| crystal | system | theory | remark | result |
|---|---|---|---|---|
| gaseous SiHFClBr | name: bromochlorofluorosilane | binary-encounter-Bethe (BEB) theory on Hartree-Fock orbitals with an ωB97M-V threshold | this method missed its lab check | maximum total ionisation cross section by electron impact 10.2 Å² |
| gaseous SiMe3Et | name: ethyltrimethylsilane | binary-encounter-Bethe (BEB) theory on G0W0 levels//ωB97X-D3(BJ) | this method missed its lab check | maximum total ionisation cross section by electron impact 19.4 Å² |
| gaseous TeF4 | name: tellurium tetrafluoride | binary-encounter-Bethe (BEB) theory on G0W0 levels//ωB97X-D3(BJ) | this method missed its lab check | maximum total ionisation cross section by electron impact 8.35 Å² |
| gaseous ZnMe(OEt) | name: ethoxo(methyl)zinc | binary-encounter-Bethe (BEB) theory on G0W0 levels//ωB97X-D3(BJ) | this method missed its lab check | maximum total ionisation cross section by electron impact 13.7 Å² |
| gaseous SiCl2(SMe) | name: dichloro(methanethiolato)silicon | binary-encounter-Bethe (BEB) theory on Hartree-Fock orbitals with an ωB97M-V threshold | this method missed its lab check | maximum total ionisation cross section by electron impact 15.3 Å² |
| gaseous GeMe3(CH2Ph) | name: (benzyl)trimethylgermane | binary-encounter-Bethe (BEB) theory on G0W0 levels//ωB97X-D3(BJ) | this method missed its lab check | maximum total ionisation cross section by electron impact 30.8 Å² |
| gaseous Ti(OtBu)3 | name: tris(tert-butoxo)titanium | binary-encounter-Bethe (BEB) theory on G0W0 levels//ωB97X-D3(BJ) | not checked against measurements | maximum total ionisation cross section by electron impact 44.8 Å²; electron kinetic energy at the ionisation cross-section peak (E$_{peak}$) 76 eV |
| gaseous Sb(OH)(OiPr)2 | name: hydroxodiisopropoxoantimony | binary-encounter-Bethe (BEB) theory on Hartree-Fock orbitals with an ωB97M-V threshold | this method missed its lab check | maximum total ionisation cross section by electron impact 23.5 Å² |
| gaseous GaCl2(SMe) | name: dichloro(methanethiolato)gallium | binary-encounter-Bethe (BEB) theory on Hartree-Fock orbitals with an ωB97M-V threshold | this method missed its lab check | maximum total ionisation cross section by electron impact 14.8 Å² |
| gaseous TeCl3 | name: tellurium trichloride | binary-encounter-Bethe (BEB) theory on Hartree-Fock orbitals with an ωB97M-V threshold | this method missed its lab check | maximum total ionisation cross section by electron impact 13.6 Å² |
| gaseous GaF3(py) | name: trifluoro(pyridine)gallium | binary-encounter-Bethe (BEB) theory on Hartree-Fock orbitals with an ωB97M-V threshold | this method missed its lab check | maximum total ionisation cross section by electron impact 15.4 Å² |
| gaseous NiCl2(tmeda) | name: dichloro(tetramethylethylenediamine)nickel | binary-encounter-Bethe (BEB) theory on G0W0 levels//ωB97X-D3(BJ) | not checked against measurements | maximum total ionisation cross section by electron impact 31.6 Å²; electron kinetic energy at the ionisation cross-section peak (E$_{peak}$) 80 eV |